First-principles data

Crystal  Space group  Functional  Volume [Å3/atom]
GaSi₂  P3̄m1  PW91  17